We ran GGA-PBE on TiMoN2 (P63/mmc) (under biaxial strain of +2% in the (0001) plane, other dimensions fixed) and found that its density of states within about 0.2 eV of the Fermi level is 0.626 states/eV per atom. We ran r²SCAN on Pt2Si (I4/mmm) (-0.5% biaxial strain in the (001) plane) and found that its density of states within about 0.2 eV of the Fermi level is 0.231 states/eV per atom, its mean Fermi velocity is 11.44 10⁵ m/s, its energy relative to the unstrained cell is 0.827 meV/atom and its mean in-plane stress, positive in tension is -1.714 GPa. We ran GGA-PBE on AuZn (Pm-3m) (on the lattice of CuZn) and found that its density of states within about 0.2 eV of the Fermi level is 0.208 states/eV per atom, its mean Fermi velocity is 15.74 10⁵ m/s, its shear modulus (Hill average) is 63.20 GPa, its Young's modulus (Hill average) is 178.6 GPa, its elastic constant C11 is 366.2 GPa and its elastic constant C12 is 330.4 GPa. When B2 RuGa is calculated with vdW-DF-cx, the density of states within about 0.2 eV of the Fermi level is 0.932 states/eV per atom and the mean Fermi velocity is 4.660 10⁵ m/s.